Relaxed structures from a DFT study of an N dangling bond (backed by two Si) near the interface of Si3N4 on the polar faces of Al0.25Ga0.75N

They can include metastable forms and reference structures, such as a clean host or a free molecule. Learned potentials proposed many of the starting structures, and made any amorphous part.

A reaction's end (Al20Ga55H23N146Si50), relaxed in r2SCAN:
294
Lattice="11.4786 0 0 -0.4415 11.4701 0 -0.3003 -0.2072 23.7841" pbc="T T T"
H 7.29 10.326 0.017
N 10.203 1.203 0.476
N 0.044 6.639 0.539
N 9.177 4.413 0.677
N 6.991 1.985 0.78
N 3.834 2.72 0.834
N 0.75 3.529 0.838
N 6.091 5.032 0.765
N 10.562 9.687 0.846
N 4.304 11.082 0.773
N 3.102 5.811 0.944
N 8.306 7.376 0.917
N 5.245 8.047 0.909
N 2.126 8.905 0.861
N 1.641 0.435 1.019
N 7.472 10.428 1.005
Ga 8.743 2.502 1.239
Ga 10.14 7.861 1.337
Al 9.251 10.976 1.322
Ga 6.538 0.281 1.42
Al 0.399 1.697 1.373
Ga 5.691 3.194 1.396
Ga 10.953 4.881 1.398
Ga 7.837 5.577 1.442
Al 4.765 6.274 1.448
Ga 1.792 7.053 1.379
Al 0.839 10.19 1.446
Ga 3.376 0.905 1.454
Ga 2.58 4.103 1.456
Ga 6.989 8.637 1.539
Ga 3.905 9.335 1.5
N 8.789 2.52 3.25
N 9.227 10.944 3.239
N 0.351 1.768 3.285
N 10.964 4.853 3.31
N 10.103 7.846 3.296
N 0.861 10.078 3.345
N 6.528 0.21 3.368
N 3.499 0.961 3.396
N 5.663 3.326 3.354
N 2.576 4.061 3.404
N 7.825 5.551 3.365
N 4.825 6.333 3.37
N 1.736 7.115 3.375
N 6.949 8.617 3.448
N 3.899 9.325 3.425
Ga 1.685 0.455 3.918
Ga 10.093 1.249 3.949
Ga 6.997 2.018 3.929
Ga 9.202 4.291 3.949
Al 3.043 5.832 3.926
Ga 10.544 9.653 3.938
Ga 3.905 2.761 3.992
Ga 0.804 3.528 3.971
Al 6.088 5.061 3.971
Ga -0.033 6.614 3.994
Ga 8.332 7.346 3.976
Al 5.218 8.082 4.014
Al 2.14 8.858 4.003
Ga 7.455 10.438 3.969
Ga 4.348 11.147 4.039
N 1.694 0.465 5.893
N 10.096 1.231 5.899
N 6.988 1.96 5.9
N 3.896 2.755 5.932
N 0.776 3.549 5.924
N 9.253 4.303 5.899
N 6.107 5.045 5.856
N 2.999 5.846 5.85
N -0.03 6.561 5.944
N 8.336 7.363 5.912
N 5.192 8.132 5.893
N 2.166 8.854 5.903
N 10.535 9.654 5.886
N 7.422 10.458 5.921
N 4.371 11.131 5.989
Al 6.548 0.216 6.533
Ga 8.76 2.503 6.514
Ga 5.67 3.262 6.534
Ga 2.57 4.055 6.526
Al 10.982 4.805 6.524
Ga 7.874 5.56 6.496
Ga 4.775 6.322 6.518
Al 1.722 7.097 6.494
Ga 10.113 7.876 6.534
Ga 6.977 8.646 6.504
Al 3.895 9.368 6.526
Ga 0.832 10.149 6.55
Ga 9.21 10.919 6.545
Ga 3.453 0.967 6.564
Ga 0.385 1.741 6.559
N 6.537 0.217 8.435
N 10.992 4.792 8.418
N 7.827 5.555 8.431
N 1.726 7.097 8.382
N 6.945 8.627 8.447
N 3.923 9.33 8.414
N 3.422 1.003 8.526
N 0.418 1.702 8.53
N 8.757 2.503 8.455
N 5.631 3.285 8.491
N 2.612 4.008 8.485
N 4.828 6.316 8.475
N 10.107 7.912 8.474
N 0.847 10.193 8.523
N 9.212 10.916 8.495
Ga 9.199 4.313 9.028
Al 6.107 5.033 9.049
Ga -0.039 6.604 9.027
Ga 8.315 7.36 9.014
Al 5.222 8.091 9.029
Ga 10.088 1.237 9.11
Ga 6.98 1.999 9.092
Al 3.899 2.758 9.104
Ga 0.842 3.518 9.133
Ga 3.021 5.816 9.09
Ga 2.154 8.858 9.112
Ga 7.428 10.409 9.084
Ga 4.309 11.136 9.065
Al 1.718 0.455 9.17
Ga 10.56 9.694 9.19
N 9.193 4.312 10.949
N 6.128 5.001 10.942
N -0.018 6.642 10.948
N 8.343 7.381 10.921
N 5.21 8.087 10.914
N 3.902 2.765 11.002
N 2.964 5.841 11.036
N 7.43 10.411 11.044
N 4.262 11.049 11.005
N 1.687 0.455 11.095
N 10.068 1.296 11.054
N 7.038 1.98 11.062
N 0.818 3.495 11.132
N 2.179 8.806 11.078
N 10.558 9.755 11.208
Ga 10.966 4.866 11.524
Ga 6.464 0.167 11.588
Al 8.785 2.579 11.576
Ga 5.669 3.23 11.63
Ga 7.86 5.619 11.579
Ga 4.783 6.272 11.554
Ga 10.098 7.901 11.6
Ga 6.982 8.596 11.559
Al 3.927 9.268 11.605
Ga 3.476 0.969 11.711
Al 0.351 1.707 11.654
Al 1.669 7.07 11.674
Ga 2.603 4.058 11.782
Ga 9.13 11.025 11.756
Ga 0.944 10.117 11.867
H 0.226 1.51 13.232
H 3.727 1.127 13.289
N 6.091 0.006 13.419
N 8.938 2.945 13.382
N 10.79 5.198 13.449
N 6.976 8.281 13.445
N 8.07 5.767 13.493
N 5.005 6.109 13.451
N 1.391 7.15 13.544
N 9.988 7.815 13.492
N 4.056 8.692 13.552
N 5.574 3.142 13.724
N 2.951 4.276 13.655
N 9.019 -0.004 13.798
N 1.576 9.831 13.809
H 6.547 3.393 13.94
H -0.02 4.532 13.868
Si 9.144 4.564 13.931
H 4.258 9.626 13.947
Si 8.39 7.412 13.999
Si 5.486 7.618 14.039
Si -0.217 6.838 14.11
Si 4.554 4.656 14.209
H 0.442 2.653 14.29
Si 2.381 8.342 14.311
Si 5.601 1.342 14.443
H 9.32 10.972 14.35
Si 6.955 11.182 14.48
Si 8.835 1.721 14.56
N 0.549 3.39 15.001
N 7.257 1.384 15.141
Si 2.171 3.899 15.118
Si 0.896 10.606 15.1
N 1.527 0.807 15.369
N 10.669 10.652 15.515
N 9.198 4.319 15.599
N 3.369 2.74 15.706
N 5.684 7.653 15.75
N 8.454 7.846 15.705
N 4.656 0.466 15.766
N 10.092 1.838 15.76
N 6.587 10.175 15.784
N 4.708 4.838 15.942
N -0.388 6.784 15.861
Si 10.613 3.458 16.024
N 2.804 8.043 16.001
Si -0.103 0.81 16.123
Si 3.021 1.179 16.14
H 9.036 5.112 16.206
N 1.948 5.253 16.244
Si 7.031 8.585 16.29
Si 9.797 7.574 16.733
Si 4.369 7.927 16.744
N 1.278 10.02 16.742
Si 4.538 3.347 16.836
Si 5.265 10.864 16.771
H 6.424 2.069 16.921
Si 0.497 5.75 17
Si 3.442 5.394 17.051
Si -0.374 10.198 17.136
Si 2.506 9.163 17.44
N 4.241 9.576 17.376
N 11.071 4.208 17.465
N 5.699 2.371 17.578
H 6.807 6.041 17.69
N -0.153 0.317 17.844
N 2.59 1.354 17.787
N 10.28 8.912 17.758
N 9.395 6.43 17.936
N 4.054 6.701 17.949
N 6.848 0.122 18.024
N 7.078 8.765 18.003
N 3.492 4.005 18.053
H 2.026 0.619 18.188
N 0.601 6.75 18.436
H 8.746 2.139 18.492
Si 7.925 5.989 18.645
Si 7.363 10.36 18.727
Si 2.668 2.734 18.792
Si 10.06 3.885 18.905
Si 5.917 1.28 19.005
N 9.64 2.204 18.974
N 8.353 4.426 19.196
Si 10.564 6.511 19.219
N 2.127 8.84 19.174
Si 10.357 0.68 19.262
N 8.969 10.67 19.341
Si 10.093 9.288 19.452
Si 6.499 8.123 19.569
Si 4.272 6.279 19.672
N 4.981 -0.056 19.807
N 1.293 3.029 19.822
Si 1.606 7.27 19.784
N 10.927 4.979 19.93
N 3.804 2.307 19.984
N 5.423 4.905 20.019
N 2.56 5.861 20.127
N 7.497 6.861 20.099
N 4.894 7.922 20.123
N 6.397 2.479 20.23
N 9.896 7.775 20.16
N 6.637 9.754 20.169
Si 7.108 4.047 20.294
N -0.026 9.902 20.331
N 2.141 0.321 20.358
Si 1.72 10.065 20.403
Si 1.122 4.656 20.467
Si 3.772 0.742 20.649
Si 4.891 3.373 20.611
Si 4.781 9.738 20.651
Si 1.122 1.596 20.902
H -0.395 10.696 20.87
N 10.983 0.931 20.989
Si 8.695 7.377 21.317
H 0.137 8.226 21.345
N 0.7 7.379 21.407
N 3.143 9.88 21.509
Si 7.26 10.094 21.768
N 8.367 0.283 22.012
N 7.347 4.325 22.034
N 0.774 4.832 22.183
N 9.549 6.034 22.213
N 8.208 8.748 22.174
H 7.562 0.83 22.343
N 4.064 0.94 22.331
N 4.507 3.648 22.269
N 5.531 10.148 22.259
Si 9.807 1.256 22.367
N 1.659 2.287 22.398
N 10.107 3.037 22.375
H 5.469 6.144 22.392
Si -0.161 6.248 22.5
H 0.543 10.138 22.556
Si 8.958 4.409 22.685
Si 5.763 4.754 22.795
Si 4.05 10.826 22.805
Si 3.421 2.413 22.897
Si 0.368 3.352 22.897
H 0.716 10.74 22.979
H 1.891 8.684 23.623
H 10.223 9.461 23.606
H 7.952 7.329 23.689
H 4.972 7.901 23.672

A reaction's end (Al20Ga55H23N146Si50), relaxed in r2SCAN:
294
Lattice="11.4786 0 0 -0.4415 11.4701 0 -0.3003 -0.2072 23.7841" pbc="T T T"
H 7.289 10.325 0.017
N 10.203 1.203 0.475
N 0.044 6.639 0.539
N 9.176 4.413 0.677
N 6.991 1.984 0.78
N 3.834 2.72 0.834
N 0.75 3.529 0.838
N 6.09 5.031 0.765
N 10.562 9.686 0.846
N 4.303 11.081 0.773
N 3.101 5.81 0.944
N 8.305 7.375 0.917
N 5.244 8.047 0.909
N 2.126 8.905 0.861
N 1.641 0.434 1.019
N 7.471 10.428 1.005
Ga 8.742 2.502 1.239
Ga 10.14 7.861 1.337
Al 9.25 10.975 1.322
Ga 6.538 0.281 1.42
Al 0.399 1.696 1.373
Ga 5.69 3.194 1.396
Ga 10.952 4.88 1.398
Ga 7.836 5.576 1.442
Al 4.764 6.274 1.448
Ga 1.792 7.053 1.379
Al 0.839 10.189 1.446
Ga 3.376 0.905 1.454
Ga 2.58 4.102 1.456
Ga 6.988 8.637 1.54
Ga 3.905 9.335 1.5
N 8.789 2.52 3.25
N 9.227 10.944 3.238
N 0.351 1.767 3.285
N 10.964 4.852 3.31
N 10.102 7.846 3.296
N 0.86 10.078 3.345
N 6.528 0.21 3.368
N 3.498 0.96 3.396
N 5.662 3.326 3.354
N 2.576 4.06 3.404
N 7.825 5.551 3.365
N 4.825 6.333 3.37
N 1.736 7.115 3.375
N 6.948 8.617 3.448
N 3.898 9.325 3.425
Ga 1.684 0.455 3.918
Ga 10.093 1.248 3.949
Ga 6.997 2.017 3.929
Ga 9.202 4.29 3.949
Al 3.043 5.832 3.926
Ga 10.543 9.652 3.938
Ga 3.905 2.761 3.992
Ga 0.804 3.527 3.971
Al 6.088 5.061 3.971
Ga -0.033 6.613 3.994
Ga 8.332 7.346 3.976
Al 5.218 8.081 4.014
Al 2.139 8.857 4.003
Ga 7.455 10.438 3.969
Ga 4.348 11.147 4.04
N 1.693 0.464 5.893
N 10.095 1.23 5.899
N 6.987 1.96 5.9
N 3.895 2.755 5.932
N 0.775 3.549 5.924
N 9.253 4.302 5.899
N 6.107 5.045 5.856
N 2.999 5.846 5.85
N -0.031 6.561 5.944
N 8.335 7.362 5.912
N 5.192 8.131 5.893
N 2.165 8.854 5.903
N 10.534 9.654 5.886
N 7.421 10.458 5.921
N 4.37 11.131 5.989
Al 6.548 0.216 6.533
Ga 8.76 2.502 6.514
Ga 5.67 3.261 6.534
Ga 2.57 4.054 6.526
Al 10.982 4.805 6.524
Ga 7.873 5.559 6.496
Ga 4.775 6.321 6.518
Al 1.721 7.097 6.494
Ga 10.113 7.875 6.534
Ga 6.977 8.646 6.504
Al 3.894 9.367 6.526
Ga 0.832 10.149 6.55
Ga 9.21 10.919 6.545
Ga 3.453 0.967 6.564
Ga 0.385 1.741 6.559
N 6.537 0.217 8.435
N 10.991 4.791 8.418
N 7.826 5.554 8.431
N 1.726 7.096 8.382
N 6.945 8.626 8.447
N 3.922 9.33 8.414
N 3.422 1.002 8.526
N 0.417 1.701 8.53
N 8.757 2.503 8.455
N 5.631 3.285 8.491
N 2.611 4.007 8.486
N 4.827 6.316 8.475
N 10.106 7.912 8.474
N 0.846 10.193 8.523
N 9.212 10.915 8.495
Ga 9.199 4.312 9.028
Al 6.107 5.033 9.049
Ga -0.039 6.603 9.027
Ga 8.315 7.36 9.014
Al 5.222 8.091 9.029
Ga 10.087 1.236 9.11
Ga 6.98 1.999 9.093
Al 3.898 2.757 9.104
Ga 0.842 3.518 9.133
Ga 3.021 5.815 9.091
Ga 2.154 8.858 9.112
Ga 7.427 10.409 9.084
Ga 4.309 11.135 9.065
Al 1.718 0.455 9.17
Ga 10.559 9.694 9.19
N 9.193 4.312 10.949
N 6.127 5 10.942
N -0.018 6.642 10.948
N 8.342 7.38 10.921
N 5.209 8.086 10.914
N 3.902 2.764 11.002
N 2.964 5.841 11.037
N 7.43 10.411 11.044
N 4.261 11.049 11.005
N 1.687 0.454 11.095
N 10.068 1.295 11.054
N 7.038 1.98 11.063
N 0.817 3.494 11.132
N 2.179 8.805 11.078
N 10.558 9.755 11.209
Ga 10.966 4.866 11.524
Ga 6.464 0.166 11.588
Al 8.785 2.578 11.576
Ga 5.669 3.229 11.63
Ga 7.859 5.619 11.579
Ga 4.782 6.272 11.554
Ga 10.097 7.9 11.6
Ga 6.981 8.596 11.559
Al 3.927 9.267 11.605
Ga 3.476 0.968 11.711
Al 0.351 1.706 11.654
Al 1.669 7.07 11.674
Ga 2.603 4.057 11.782
Ga 9.13 11.025 11.756
Ga 0.943 10.116 11.867
H 0.225 1.509 13.232
H 3.724 1.125 13.289
N 6.091 0.006 13.419
N 8.938 2.944 13.382
N 10.79 5.198 13.448
N 6.975 8.281 13.445
N 8.07 5.767 13.493
N 5.005 6.109 13.451
N 1.391 7.15 13.544
N 9.988 7.814 13.492
N 4.056 8.692 13.552
N 5.575 3.142 13.724
N 2.951 4.275 13.655
N 9.02 -0.004 13.798
N 1.576 9.83 13.809
H 6.547 3.394 13.94
H -0.02 4.532 13.868
Si 9.144 4.564 13.931
H 4.258 9.626 13.948
Si 8.389 7.411 13.999
Si 5.485 7.618 14.039
Si -0.217 6.838 14.11
Si 4.554 4.656 14.21
H 0.442 2.652 14.29
Si 2.381 8.341 14.311
Si 5.602 1.343 14.443
H 9.321 10.972 14.35
Si 6.955 11.182 14.48
Si 8.835 1.721 14.56
N 0.549 3.389 15.001
N 7.258 1.384 15.141
Si 2.171 3.898 15.118
Si 0.896 10.606 15.1
N 1.527 0.807 15.369
N 10.67 10.651 15.515
N 9.198 4.319 15.599
N 3.369 2.74 15.706
N 5.684 7.653 15.75
N 8.454 7.846 15.705
N 4.656 0.466 15.766
N 10.092 1.837 15.761
N 6.587 10.175 15.784
N 4.708 4.837 15.941
N -0.388 6.783 15.861
Si 10.613 3.457 16.024
N 2.804 8.042 16.001
Si -0.102 0.81 16.123
Si 3.021 1.179 16.14
H 9.036 5.112 16.206
N 1.948 5.253 16.244
Si 7.031 8.585 16.29
Si 9.796 7.573 16.733
Si 4.369 7.927 16.744
N 1.278 10.019 16.742
Si 4.538 3.347 16.836
Si 5.265 10.864 16.771
H 6.424 2.069 16.922
Si 0.497 5.75 17
Si 3.442 5.394 17.051
Si -0.374 10.198 17.136
Si 2.506 9.163 17.44
N 4.241 9.576 17.376
N 11.071 4.208 17.465
N 5.698 2.371 17.578
H 6.807 6.04 17.691
N -0.153 0.316 17.844
N 2.59 1.353 17.787
N 10.28 8.912 17.758
N 9.395 6.429 17.936
N 4.054 6.7 17.949
N 6.848 0.122 18.024
N 7.078 8.764 18.003
N 3.492 4.005 18.053
H 2.026 0.619 18.188
N 0.601 6.75 18.435
H 8.747 2.139 18.489
Si 7.925 5.989 18.646
Si 7.363 10.36 18.727
Si 2.668 2.733 18.791
Si 10.06 3.884 18.904
Si 5.916 1.28 19.005
N 9.64 2.204 18.973
N 8.353 4.426 19.196
Si 10.564 6.51 19.219
N 2.127 8.839 19.174
Si 10.357 0.68 19.262
N 8.969 10.669 19.341
Si 10.093 9.288 19.451
Si 6.499 8.123 19.569
Si 4.272 6.279 19.672
N 4.981 -0.056 19.807
N 1.293 3.029 19.822
Si 1.606 7.269 19.783
N 10.927 4.978 19.93
N 3.804 2.306 19.984
N 5.423 4.905 20.019
N 2.56 5.861 20.126
N 7.497 6.861 20.099
N 4.894 7.922 20.123
N 6.397 2.479 20.23
N 9.896 7.774 20.16
N 6.637 9.753 20.169
Si 7.108 4.046 20.294
N -0.026 9.902 20.33
N 2.141 0.321 20.358
Si 1.72 10.064 20.403
Si 1.122 4.656 20.467
Si 3.772 0.742 20.649
Si 4.891 3.372 20.611
Si 4.781 9.738 20.651
Si 1.122 1.595 20.902
H -0.395 10.696 20.868
N 10.983 0.931 20.989
Si 8.695 7.377 21.317
H 0.137 8.226 21.345
N 0.7 7.379 21.407
N 3.143 9.88 21.509
Si 7.26 10.094 21.768
N 8.367 0.283 22.012
N 7.347 4.324 22.034
N 0.774 4.832 22.183
N 9.549 6.034 22.213
N 8.208 8.749 22.174
H 7.562 0.83 22.341
N 4.064 0.939 22.331
N 4.506 3.648 22.269
N 5.531 10.148 22.259
Si 9.807 1.256 22.367
N 1.659 2.287 22.398
N 10.107 3.037 22.375
H 5.469 6.144 22.392
Si -0.161 6.248 22.5
H 0.541 10.142 22.555
Si 8.958 4.409 22.686
Si 5.763 4.754 22.795
Si 4.049 10.825 22.805
Si 3.421 2.413 22.897
Si 0.367 3.351 22.897
H 0.715 10.742 22.98
H 1.89 8.684 23.624
H 10.222 9.46 23.606
H 7.951 7.329 23.689
H 4.972 7.901 23.672

A reaction's end (Al20Ga55H23N146Si50), relaxed in r2SCAN:
294
Lattice="11.4786 0 0 -0.4415 11.4701 0 -0.3003 -0.2072 23.7841" pbc="T T T"
H 7.22 10.326 0.022
N 10.202 1.194 0.493
N 9.155 4.382 0.714
N -0.031 6.536 0.739
N 6.983 1.97 0.798
N 6.079 5.022 0.785
N 4.318 11.064 0.77
N 3.842 2.715 0.851
N 0.745 3.501 0.88
N 8.286 7.359 0.937
N 5.227 8.034 0.916
N 2.105 8.881 0.903
N 10.552 9.65 0.856
N 1.634 0.404 0.984
N 3.077 5.803 0.961
N 7.464 10.412 1.003
Ga 8.735 2.471 1.255
Al 9.243 10.955 1.316
Ga 6.535 0.267 1.438
Ga 3.365 0.88 1.432
Al 0.402 1.663 1.38
Ga 5.688 3.179 1.419
Ga 1.762 7.031 1.438
Ga 10.108 7.843 1.408
Al 0.822 10.178 1.442
Ga 2.573 4.086 1.477
Ga 10.918 4.799 1.494
Ga 7.823 5.559 1.472
Al 4.744 6.264 1.463
Ga 6.972 8.629 1.544
Ga 3.89 9.329 1.503
N 9.21 10.93 3.24
N 0.343 1.745 3.295
N 8.772 2.504 3.269
N 10.075 7.836 3.348
N 6.513 0.199 3.383
N 3.482 0.947 3.387
N 5.65 3.316 3.372
N 2.561 4.049 3.424
N 10.94 4.814 3.388
N 7.807 5.539 3.391
N 4.804 6.322 3.384
N 1.717 7.1 3.417
N 3.88 9.316 3.43
N 0.838 10.067 3.351
N 6.928 8.606 3.455
Ga 1.674 0.438 3.923
Ga 6.982 2.004 3.943
Ga 10.08 1.232 3.954
Ga 3.89 2.744 3.996
Ga 0.794 3.498 3.999
Ga 9.172 4.268 3.988
Al 6.067 5.051 3.987
Al 3.026 5.819 3.95
Ga -0.057 6.594 4.022
Ga 8.302 7.337 4.002
Al 5.196 8.075 4.021
Al 2.119 8.852 4.013
Ga 10.526 9.649 3.954
Ga 7.44 10.427 3.974
Ga 4.329 11.137 4.041
N 1.675 0.459 5.899
N 10.075 1.225 5.906
N 6.965 1.954 5.912
N 3.876 2.747 5.938
N 0.758 3.538 5.947
N 9.223 4.295 5.931
N 6.082 5.041 5.87
N 2.978 5.839 5.869
N 8.307 7.358 5.933
N 5.168 8.127 5.9
N 2.143 8.851 5.912
N 10.513 9.653 5.901
N 7.4 10.453 5.927
N -0.055 6.555 5.968
N 4.348 11.127 5.992
Al 6.525 0.211 6.537
Ga 8.737 2.492 6.525
Ga 5.648 3.256 6.54
Ga 2.552 4.046 6.537
Al 10.96 4.797 6.535
Ga 7.845 5.556 6.512
Ga 4.752 6.32 6.527
Al 1.699 7.094 6.501
Ga 10.088 7.874 6.542
Ga 6.95 8.645 6.513
Al 3.872 9.365 6.529
Ga 3.433 0.961 6.568
Ga 0.365 1.731 6.568
Ga 0.811 10.147 6.556
Ga 9.186 10.915 6.552
N 6.51 0.219 8.44
N 10.967 4.792 8.427
N 7.796 5.558 8.443
N 1.701 7.1 8.388
N 3.897 9.334 8.417
N 3.397 1.006 8.529
N 0.392 1.701 8.536
N 8.729 2.503 8.463
N 5.606 3.288 8.496
N 2.589 4.009 8.495
N 4.802 6.321 8.483
N 10.076 7.916 8.481
N 6.915 8.632 8.454
N 0.821 10.198 8.527
N 9.182 10.919 8.5
Ga 9.171 4.315 9.024
Ga -0.066 6.609 9.024
Ga 8.283 7.366 9.015
Al 5.194 8.095 9.033
Ga 10.061 1.238 9.112
Ga 6.952 2.001 9.095
Al 3.875 2.759 9.106
Ga 0.817 3.518 9.132
Al 6.077 5.036 9.056
Ga 2.995 5.82 9.092
Ga 2.128 8.864 9.109
Ga 7.4 10.412 9.089
Ga 4.282 11.139 9.065
Al 1.694 0.46 9.172
Ga 10.533 9.7 9.187
N 9.161 4.323 10.941
N 6.091 5.011 10.948
N -0.05 6.656 10.944
N 8.302 7.394 10.922
N 5.177 8.096 10.918
N 3.878 2.771 11.002
N 2.935 5.853 11.037
N 7.399 10.418 11.049
N 4.231 11.059 11.004
N 1.66 0.471 11.095
N 10.037 1.306 11.051
N 7.005 1.99 11.064
N 0.79 3.504 11.13
N 2.15 8.82 11.072
N 10.527 9.769 11.2
Ga 10.935 4.875 11.505
Ga 6.433 0.176 11.583
Al 0.319 1.718 11.649
Al 8.753 2.591 11.565
Ga 5.64 3.242 11.635
Ga 7.828 5.628 11.568
Ga 4.75 6.285 11.56
Ga 10.059 7.917 11.583
Ga 6.944 8.607 11.567
Al 3.896 9.281 11.6
Ga 3.449 0.979 11.712
Al 1.639 7.087 11.66
Ga 2.578 4.066 11.766
Ga 9.101 11.037 11.754
Ga 0.91 10.134 11.851
H 0.177 1.525 13.225
H 3.716 1.15 13.29
N 6.059 0.018 13.413
N 8.894 2.967 13.366
N 10.75 5.218 13.42
N 8.025 5.777 13.481
N 4.962 6.13 13.462
N 1.352 7.192 13.525
N 9.935 7.838 13.473
N 6.928 8.292 13.458
N 4.02 8.718 13.55
N 2.935 4.271 13.636
N 5.551 3.17 13.739
N 8.995 0.014 13.778
N 1.541 9.884 13.779
H 6.526 3.418 13.945
H -0.057 4.561 13.851
Si 9.107 4.582 13.915
H 4.23 9.656 13.934
Si 8.345 7.415 13.991
Si -0.261 6.861 14.061
Si 5.437 7.637 14.052
Si 4.524 4.676 14.218
H 0.378 2.686 14.254
Si 2.328 8.399 14.287
H 9.302 11.002 14.339
Si 5.574 1.363 14.434
Si 8.799 1.738 14.535
Si 6.934 11.195 14.46
N 0.503 3.416 14.97
N 7.229 1.395 15.125
Si 2.138 3.887 15.078
Si 0.87 10.687 15.059
N 1.508 0.889 15.325
N 10.655 10.705 15.483
N 9.159 4.348 15.588
N 10.046 1.869 15.725
N 3.358 2.784 15.718
N 8.406 7.813 15.704
N 4.641 0.515 15.766
N -0.437 6.774 15.791
N 5.623 7.665 15.785
N 6.58 10.185 15.764
Si 10.564 3.474 16.008
N 4.68 4.897 15.97
N 2.737 8.158 15.982
Si -0.132 0.866 16.084
Si 2.99 1.224 16.147
H 8.995 5.149 16.181
N 1.924 5.26 16.161
Si 7.003 8.594 16.291
Si 9.788 7.588 16.694
Si 4.275 8.022 16.701
N 1.273 10.159 16.71
Si 5.292 10.931 16.747
H 6.436 2.149 16.91
Si 4.525 3.388 16.853
Si 0.455 5.724 16.881
Si 3.369 5.393 17.025
Si -0.381 10.272 17.129
N 4.254 9.657 17.337
N 11.071 4.213 17.44
Si 2.517 9.382 17.433
N 5.709 2.432 17.574
H 6.912 6.076 17.743
N 10.277 8.933 17.674
N -0.183 0.403 17.778
N 2.558 1.405 17.796
N 6.863 0.17 17.991
N 9.503 6.473 17.96
N 3.732 6.795 18.002
N 7.092 8.796 17.995
N 3.472 4.05 18.07
H 2.032 0.657 18.226
N 0.721 6.737 18.256
H 8.805 2.204 18.607
Si 8.048 6.024 18.688
Si 7.374 10.406 18.699
Si 2.682 2.763 18.837
Si 10.149 3.926 18.941
Si 5.931 1.327 18.99
N 9.724 2.25 19.041
Si 2.169 7.217 18.997
N 2.212 8.917 19.108
N 8.438 4.461 19.247
Si 10.739 6.599 19.195
Si 10.419 0.688 19.267
N 8.968 10.702 19.288
Si 10.1 9.309 19.366
Si 6.58 8.14 19.569
N 5.06 -0.013 19.792
Si 4.37 6.26 19.823
N 3.889 2.286 19.945
N 1.361 3.101 19.913
N -0.438 5.075 19.916
N -0.021 10.092 19.925
N 5.476 4.904 20.029
N 7.627 6.923 20.112
N 4.989 7.881 20.108
N 6.465 2.497 20.223
N 2.589 5.984 20.174
N 10.087 7.814 20.197
N 6.695 9.775 20.166
Si 7.18 4.05 20.317
N 2.183 0.342 20.411
Si 4.948 3.35 20.621
Si 1.167 4.758 20.555
Si 1.65 10.046 20.591
Si 3.815 0.708 20.662
Si 4.902 9.836 20.654
H -0.4 10.709 20.654
N 11.028 0.953 21.025
Si 1.171 1.606 20.955
Si 8.826 7.42 21.323
N 3.332 9.938 21.456
Si 7.363 10.131 21.766
H 0.334 8.393 21.905
N 8.425 0.321 21.991
N 0.625 7.434 22.008
H 1.073 9.819 21.967
N 7.36 4.32 22.058
H 1.63 7.354 22.096
N 8.336 8.802 22.154
H 7.607 0.851 22.309
N 4.135 0.962 22.342
N 4.524 3.659 22.263
N 0.769 4.866 22.27
N 9.541 6.032 22.282
N 5.661 10.204 22.281
Si 9.855 1.271 22.373
N 1.697 2.313 22.446
N 10.13 3.055 22.406
H 5.491 6.14 22.41
Si 8.959 4.395 22.73
Si -0.25 6.197 22.749
Si 5.778 4.747 22.82
Si 4.14 10.839 22.8
Si 3.449 2.41 22.914
Si 0.392 3.356 22.939
H 10.194 9.404 23.616
H 7.961 7.283 23.707
H 4.956 7.884 23.679
H 1.829 8.697 23.667
